When tetragonal Li2Ti2Ir2GaSi (P-4m2, tetragonal) is calculated with DFT (r2SCAN), the mean Bader basin volume (Li) is 3.0 Å³, the mean Bader basin volume (Ti) is 10.3 Å³, the mean Bader basin volume (Ir) is 25.5 Å³, the mean Bader basin volume (Ga) is 15.6 Å³ and the mean Bader basin volume (Si) is 15.5 Å³. When monoclinic Ag6F5 (silver fluoride) (C2/m, monoclinic) is calculated with DFT (r2SCAN), the states at the Fermi level per eV per atom of its element (Ag 4d) is 0.048 and the states at the Fermi level per eV per atom of its element (F 2p) is 0.085. We ran DFT (r2SCAN) on orthorhombic ordered TlBr0.25Cl0.75 (Pmmm, orthorhombic) and found that its r2SCAN gap without the coupling is 2.18 eV. When cubic Sr2AgAs (strontium silver arsenide) (Fm-3m, cubic) is calculated with r2SCAN+rVV10, the bulk over shear modulus is 1.53, the longitudinal sound speed is 3.87 km/s, the transverse sound speed is 2.29 km/s, the mean sound speed is 2.53 km/s, the Debye temperature is 250 K and the minimum lattice thermal conductivity is 0.52 W/(m K). When orthorhombic Am(BH4)2 (Fdd2, orthorhombic) is calculated with DFT (r2SCAN), the mean electron mass is 0.55 m_e. When tetragonal La4YAg5 intermetallic (P4/mmm, tetragonal) is calculated with DFT (r2SCAN), the wavelength (dip in reflectance) is 560 nm and the reflectance (dip in reflectance) is 45 %. We ran DFT (r2SCAN) on monoclinic Sm3Si2O6Cl5 (C2/m, monoclinic) and found that its electrons per atom (filled shells, Cl 3p) is 5.5 and its band centre from the valence band top (filled shells, Cl 3p) is -1.07 eV. When CaNi2Ge (P63/mmc) is calculated with DFT (r2SCAN), the field gradient Vzz (Ca) is -3.66 ×10²¹ V/m², the field gradient's asymmetry (Ca) is 0.00, the quadrupole coupling size (Ca) is 3.61 MHz, the highest NQR line (Ca) is 0.773 MHz, the field gradient Vzz (Ni) is 3.31 ×10²¹ V/m² and the field gradient's asymmetry (Ni) is 0.00. When triclinic Zr6ZnO (zirconium zinc oxide) (P-1, triclinic) is calculated with DFT (r2SCAN), the resistivity times mean free path along worst axis is 32.1 ×10⁻¹⁶ Ω m². When Ca2NiMnCm2O8 (Cm) is calculated with r2SCAN+U, the volume is 12 Å³/atom. We ran DFT (r2SCAN) on monoclinic Mo2Ni6Rh intermetallic (C2/m, monoclinic) and found that its nearest neighbours (Mo–Ni) is 2.49 Å, its nearest neighbours (Ni–Ni) is 2.52 Å and its nearest neighbours (Ni–Rh) is 2.57 Å. When Au4InBi (F-43m) is calculated with DFT (r2SCAN), the interband ε2 (0.5 eV) is 99, the interband ε2 (0.75 eV) is 64, the interband ε2 (1 eV) is 41, the interband ε2 (1.25 eV) is 23, the interband ε2 (1.5 eV) is 18 and the interband ε2 (2 eV) is 15.